Simulation summary

At the LAK on r2SCAN geometries level, an O atom (bonded to 2 In and 1 Ga; 3.74 Å from the defect) at interstitial H (charge -1; as H on metal; nearest metals Ga at 1.5 Å, Ga at 2.5 Å, Ga at 2.6 Å, Zn at 3.2 Å and Ga at 3.4 Å) in amorphous InGaZnO4 of low density (5.53 g/cm³) (remark: such values missed their lab check; a learned potential made the glass; usually not the lowest form at this charge; includes a lasting rearrangement of the glass) shows a quadrupole coupling C_Q of ¹⁷O of 4.97 MHz.